Simulation summary

Crystal  Space group  System  Method  Remark  Density-of-states mass of the holes in HSE06 [mₑ]
CuPrS₂  P2₁/c  -  HSE06 with spin-orbit coupling where it matters, at 300 K  without spin-orbit coupling  0.75
tetragonal strontium tungstate  -  carriers: holes  HSE06 with spin-orbit coupling where it matters, at 300 K  -  3.76
Be₂CdSe₃  Cmc2₁  carriers: holes  HSE06 with spin-orbit coupling where it matters, at 300 K  -  0.63
InZnAsTe  R3m  -  HSE06 with spin-orbit coupling where it matters, at 300 K  -  0.61
SnMgCu₂Te₄  I-42m  -  HSE06 with spin-orbit coupling where it matters, at 300 K  -  0.68
Zn8Te7Se  F-43m  -  HSE06 with spin-orbit coupling where it matters, at 300 K  -  0.74
AgAsO₃  R-3  -  HSE06 with spin-orbit coupling where it matters, at 300 K  -  7.61
CdBeSi₂P₄  I-4  -  HSE06 with spin-orbit coupling where it matters, at 300 K  -  0.68
SnZnCu₂Te₂Se₂  C2  carriers: holes  HSE06 with spin-orbit coupling where it matters, at 300 K  -  0.38
SnAg₂BaS₄  I222  -  HSE06 with spin-orbit coupling where it matters, at 300 K  -  0.47
AgTlS  Pnma  -  HSE06 with spin-orbit coupling where it matters, at 300 K  -  1.02
MgBeTe2  I-42d  -  HSE06 with spin-orbit coupling where it matters, at 300 K  -  0.68
In₂SiTe₄  I-4  -  HSE06 with spin-orbit coupling where it matters, at 300 K  -  1.91
CdP₂ (cadmium diphosphide)  Pna2₁  -  HSE06 with spin-orbit coupling where it matters, at 300 K  -  1.05
InCdPS  R3m  -  HSE06 with spin-orbit coupling where it matters, at 300 K  -  0.57
In₄CdAs₄Se  Cm  carriers: holes  HSE06 with spin-orbit coupling where it matters, at 300 K  -  0.54
β-Cu₂BaS₂  -  -  HSE06 with spin-orbit coupling where it matters, at 300 K  -  2.34
CuMgInTe3  Cm  -  HSE06 with spin-orbit coupling where it matters, at 300 K  -  0.51
kesterite SnZnCuAgSe₄  -  -  HSE06 with spin-orbit coupling where it matters, at 300 K  -  0.76
SnCdCu₂Te₃Se  Cm  -  HSE06 with spin-orbit coupling where it matters, at 300 K  -  0.44
Ag2BeSiTe4  I-4  -  HSE06 with spin-orbit coupling where it matters, at 300 K  -  0.39
SnHgAg₂TeS₃  Cm  -  HSE06 with spin-orbit coupling where it matters, at 300 K  -  1.60
ZnCdHg₂S₄  I-42m  -  HSE06 with spin-orbit coupling where it matters, at 300 K  -  1.39
SnPtSe  P2₁3  -  HSE06 with spin-orbit coupling where it matters, at 300 K  -  1.11